First-principles data

At the HSE06-D3(BJ)//r2SCAN+rVV10 level, a neutral Sb atom on N's site in 2×2 Ga adatom structure of clean GaN(0001) (cell cross-section 1.05 nm² parallel to the surface) (remark: r2SCAN+rVV10 missed its lab check; a structure isn't fully relaxed; includes a rearrangement of the surface; its electronic state is in doubt) shows a 6th-to-2nd-layer segregation energy, negative when segregation is favoured of -3.04 eV.